At the r2SCAN level, Fe_{i} in molybdenum monocarbide (MoC) (No. 187) shows a Bader charge of Fe of -0.02 e, a magnetic moment of Fe of 0 μB, a relaxation volume of 14.1 Å³, a shortest Fe-C distance of 1.75 Å and a shortest Fe-Mo distance of 2.27 Å.
According to r2SCAN, Fe dissolved interstitially in a-SiCN:H with 39% H (total cell charge +1, mean over cells of the lowest-energy site) (remark: the glass is a bond-switching model) has a Bader charge of Fe of 0.74 e and a net spin moment of 3 μB.
According to r2SCAN, Fe_{i} diffusion in zirconium disilicide (ZrSi2) (No. 63) (unit cell chosen so that c < a < b) has a Bader charge of Fe (at the transition state) of -0.51 e, a magnetic moment of Fe (at the transition state) of 1.45 μB, a relaxation volume (at the transition state) of 12.9 Å³, a shortest Fe-Si distance (at the transition state) of 2.19 Å and a shortest Fe-Zr distance (at the transition state) of 2.75 Å.